K2HfTeO6 in Fm-3m by r2SCAN shifted to the HSE06 gap => refractive index n (λ → ∞) 1.89, ε$_∞$ 3.58, optical constant n at 589 nm 1.92, Abbe value 44, direct absorption edge (α = 1 μm⁻¹) 5.57 eV, calculated blueshift of the absorption onset from the bandgap 1.20 eV
Mg$_2$AtBr$_3$ in P-3m1 by r2SCAN+rVV10 shifted to the HSE06 gap => refractive index n (λ → ∞) 1.94, ε$_∞$ 3.77, optical constant n at 589 nm 1.99, long-wavelength birefringence 0.016, birefringence value (Δn) at λ = 589 nm 0.018, Abbe value 28
UCuBa$_2$O$_6$ in I4/m by r2SCAN+U => Cu spin moment magnitude (with SOC) 0.68 Bohr magnetons
Rb$_3$Ta$_3$O$_{12}$B$_2$ in P-62m by r2SCAN => hull distance 0.0 meV atom⁻¹, cohesive energy 6.48 eV per atom, volumetric mass density 6.29 g/cm³, SOC-corrected formation energy -2.847 eV per atom
Bi$_2$CaF$_8$ in C2/m by r2SCAN shifted to the HSE06 gap => n(589 nm) nearly ⊥ ab 1.74, refractive index n at 7° from [100] (λ = 589 nm) 1.77, n (E ∥ b, λ = 589 nm) 1.78
PdNi$_5$Co$_2$ in Pbam by r2SCAN => per-atom electron population of the occupied Co(3d) states 7.7, cobalt 3d band centre (filled states only, Fermi level at zero) -3.14 eV, per-atom electron population of the occupied Ni(3d) states 8.8, nickel 3d band centre (filled states only, Fermi level at zero) -2.33 eV, per-atom electron population of the occupied Pd(4d) states 9.3, palladium 4d band centre (filled states only, Fermi level at zero) -3.90 eV
Rb2HgAuCl6 in C2/m by r2SCAN+rVV10 => shortest Hg–Cl bond length 2.36 Å, shortest Au–Cl bond length 2.43 Å, shortest Rb–Cl bond length 3.30 Å
Na2MnFeF7 in Imma by r2SCAN+U => shortest Fe–F bond length 1.93 Å, shortest Mn–F bond length 2.05 Å, shortest Na–F bond length 2.22 Å
IrCaF$_6$ in Fm-3m, Mössbauer signal from 193Ir nuclei by r2SCAN => Ir isomer shift δ (vs. Ir metal) -1.78 mm/s
Cu$_3$Rh$_2$Sr$_2$ in C2/m by r2SCAN => shortest Rh–Cu bond length 2.52 Å, shortest Sr–Rh bond length 2.88 Å
MnAgTlBr$_4$ in P2$_1$/m by r2SCAN+U+rVV10 => ΔH$_f$ -0.88 eV per atom
VYF$_5$ in C2/c by r2SCAN+U => C$_{11}$ 212 GPa, C$_{12}$ 27.9 GPa, C$_{13}$ 65.8 GPa, C$_{22}$ 166 GPa, C$_{23}$ 72.6 GPa, C$_{33}$ 135 GPa